DFT results

Ru(0001), with a full layer of H in fcc hollows, C atom (in C2H5O; bonded to 2 H, O and C) of reacted MeCHO (turned into C2H5O (with H from the slab, on Ru)), coverage 0.99 per nm²
functional: RPBE ΔSCF on r2SCAN+rVV10 geometries
remark: other products may be lower
C 1s core-level binding energy relative to E_F (calibrated against one experimental peak): 286.04 eV

hydroxylated α-cristobalite SiO2(101) (single silanols, 4.9 OH/nm²), C atom (in C4H12N2Sn; bonded to 3 H and N; C-N 1.46 Å; one of 3 alike) of the adsorbed product of the step O-Sn(NMe2)3* + H → O-Sn(NMe2)2* + HNMe2 (earlier: Sn(NMe2)4 binds at O-H and loses NMe2 as HNMe2), at a coverage of 0.61/nm²
functional: r2SCAN ΔSCF on r2SCAN+rVV10 geometries
remark: its lab check passed, but had no case like this; the product may have lower forms
E_B(C 1s) (adsorbate-free surface E_vac = 0, calibrated to one experimental line): 291.37 eV